First-principles data

| formula | symmetry | theory | result |
|---|---|---|---|
| C₇H₃KN₂O₆ | #15 | r²SCAN+rVV10 shifted to the HSE06 gap | refractive index at 589 nm (at 24° from a) 1.46; refractive index at 589 nm (along b) 1.96; refractive index at 589 nm (at 21° from c) 1.98 |
| C₁₂H₉CdCl₂N₃ | #2 | r²SCAN+rVV10 shifted to the HSE06 gap | refractive index at 589 nm (at 33° from a) 1.66; refractive index at 589 nm (at 24° from c) 1.99; refractive index at 589 nm (at 40° from b) 2.36 |
| RbLi₆NpO₆ | #166 | r²SCAN shifted to the HSE06 gap | refractive index at 589 nm (across c) 1.85; refractive index at 589 nm (along c) 1.79 |
| Eu₂ZnNiO₆ | #14 | r²SCAN+U shifted to the HSE06 gap | refractive index at 589 nm (along b) 2.79; refractive index at 589 nm (at 10° from a) 2.81; refractive index at 589 nm (at 46° from c) 2.87 |
| BiInSeS₂ | #11 | r²SCAN shifted to the HSE06 gap + SOC | refractive index at 589 nm (at 4° from a) 3.50; refractive index at 589 nm (along b) 4.15; refractive index at 589 nm (nearly perpendicular to the ab plane) 4.04 |
| NaSr3Cl7 | Cmcm | r²SCAN+rVV10 shifted to the HSE06 gap | refractive index at 589 nm (along a) 1.66; refractive index at 589 nm (along b) 1.67; refractive index at 589 nm (along c) 1.67 |
| RbNa₂MnBr₆ | #1 | r²SCAN+U+rVV10 shifted to the HSE06 gap | refractive index at 589 nm (at 33° from b) 1.04; refractive index at 589 nm (at 43° from c) 1.31; refractive index at 589 nm (at 50° from a) 1.56 |
| ZnGeO₃ | #51 | r²SCAN shifted to the HSE06 gap | refractive index at 589 nm (along a) 1.83; refractive index at 589 nm (along b) 1.89; refractive index at 589 nm (along c) 1.85 |
| PrCo(CN)₆ | #194 | r²SCAN shifted to the HSE06 gap | refractive index at 589 nm (across c) 1.56; refractive index at 589 nm (along c) 1.58 |
| CsCaI₂Cl | #123 | r²SCAN shifted to the HSE06 gap + SOC | refractive index at 589 nm (across c) 1.85; refractive index at 589 nm (along c) 1.79 |
| Cs2Tl2CaCl6 | C2/m | r²SCAN+rVV10 shifted to the HSE06 gap | refractive index at 589 nm (at 55° from c) 1.77; refractive index at 589 nm (along b) 1.80; refractive index at 589 nm (at 33° from a) 1.80 |
| NaP | #19 | r²SCAN shifted to the HSE06 gap | refractive index at 589 nm (along a) 3.47; refractive index at 589 nm (along b) 3.12; refractive index at 589 nm (along c) 2.91 |